Calculated properties

Calculations on Cu$_{2}$As$_{2}$SeS (Pc) with r2SCAN+D3(BJ) yield a mean density of states in a window of roughly ±0.4 eV centred on E$_{F}$ of 0.420 states/eV per atom.

With rev-vdW-DF2, we obtain for CuGeIn$_{2}$O$_{5}$ (P3m1) a V/N of 13 Å3/atom.

With DFT-LDA, we obtain for Sb$_{2}$Al$_{2}$NAs$_{3}$ (P$\bar{4}$m2) a V/N of 23 Å3/atom.

Calculations on hexagonal UPd2Al3 (P6/mmm) with MACE-MPA-0 (machine-learned potential) (remark: not the ground state) yield an E$_{form}$ of -0.6 eV atom⁻¹.

With PBEsol+D3, we obtain for Na$_{2}$HCl (P4/mmm) a V/N of 19 Å3/atom.

Calculations on TaSn$_{3}$S$_{8}$ (P$\bar{3}$m1) with r2SCAN+D3(BJ) yield a lattice constant a of 3.587 Å, a cell parameter along the c axis of 23.73 Å, a density ρ of 4.985 g/cm³ and an average nearest-neighbor distance of 2.540 Å.

With DFT (r2SCAN), we obtain for Ni$_{7}$Cd (Fm$\bar{3}$m) (remark: doubtful) a polycrystalline P-wave velocity of 5.635 km s⁻¹, a shear sound speed (polycrystalline) of 2.974 km s⁻¹ and a Debye temperature derived from elastic moduli of 437.3 K.

With DFT-LDA, we obtain for IrPt5 (C2/m) (at 12 GPa) a mean density of states in a window of roughly ±0.2 eV centred on E$_{F}$ of 1.515 states/eV per atom.

With MS2, we obtain for SrIrAlO$_{6}$ (P$\bar{3}$1c) (remark: doubtful: it includes the strain energy of another functional's geometry) an E$_{form}$ of -1.9 eV atom⁻¹.

With PET-MAD-S 1.6 (machine-learned potential), we obtain for icosahedral boron arsenide (B$_{6}$As) (+0.75% shear deformation between [0001] and [11$\bar{2}$0]) an energy difference ΔE with respect to the unstrained lattice of 0.247 meV atom⁻¹ and a shear stress σ$_{s}$ of 1.132 GPa.

Calculations on CdZnS2 (P3m1) (+1% biaxial strain in the (0001) plane) with DFT (PBEsol) yield a strain perpendicular to the (0001) plane of -0.739 %.

With DFT (r2SCAN), we obtain for Au4AgBi (C2/m) a V/N of 20 Å3/atom.

With hybrid DFT (HSE06), we obtain for Ag$_{4}$Bi (C2/m) a V/N of 20 Å3/atom.

With DFT (PBEsol), we obtain for Sn$_{4}$ZnSeTe$_{4}$ (R3m) an E$_{form}$ of -0.3 eV atom⁻¹.

Calculations on CoPt$_{6}$In (P4/mmm) (biaxially strained by -0.5% in the (001) plane) with DFT (PBEsol) (remark: not the ground state) yield an energy difference ΔE with respect to the unstrained lattice of 0.566 meV atom⁻¹ and a direction-averaged in-plane stress σ$_{ip}$ (positive for tension) of -1.382 GPa.

With DFT-LDA, we obtain for Sr$_{2}$Rh$_{2}$GeSi (P4mm) (biaxially strained by -1% in the (001) plane) a computed energy band gap of 0.0 eV.

With DFT (r2SCAN), we obtain for Co$_{2}$NbGe$_{2}$ (I4/mmm) a V/N of 14 Å3/atom.

Calculations on Ge$_{3}$Sn$_{5}$ (Fmm2) with WC yield a mean density of states in a window of roughly ±0.2 eV centred on E$_{F}$ of 0.085 states/eV per atom.

With DFT (PBEsol), we obtain for Sc$_{4}$BSb$_{2}$ (I4/mmm) (biaxially strained by -1% in the (100) plane) a mean density of states in a window of roughly ±0.2 eV centred on E$_{F}$ of 0.671 states/eV per atom, an energy difference ΔE with respect to the unstrained lattice of 2.851 meV atom⁻¹ and a direction-averaged in-plane stress σ$_{ip}$ (positive for tension) of -2.154 GPa.

Calculations on VFeCoGa (F$\bar{4}$3m) (-1.6% uniaxial deformation along [001]) with WC yield a mean density of states in a window of roughly ±0.2 eV centred on E$_{F}$ of 0.794 states/eV per atom, a mean magnitude of the group velocity on the Fermi surface of 1.490 10⁵ m/s, a spin polarization around the Fermi energy of 81.23 % and a largest single-site spin moment (m$_{max}$) of 0.547 μ_B.

With PET-OMat-S (machine-learned potential), we obtain for La$_{3}$RuIn (Fmmm) a minimum optical phonon frequency ω$_{min}$ at the Γ point (imaginary modes negative) of 36.48 cm^-1.

Calculations on Sn$_{5}$SiN$_{8}$ (R$\bar{3}$m) with PET-OMat-S (machine-learned potential) yield a minimum optical phonon frequency ω$_{min}$ at the Γ point (imaginary modes negative) of 101.5 cm^-1.

Calculations on Pb$_{3}$S$_{2}$Te (C2/m) (C2/m site ordering) with DFT (r2SCAN) yield a relative energy vs. C2/c ordering of -8.862 meV atom⁻¹.

With PET-OMAD-S (machine-learned potential), we obtain for CdHgSe$_{2}$ (Fd$\bar{3}$m) a V/N of 23 Å3/atom.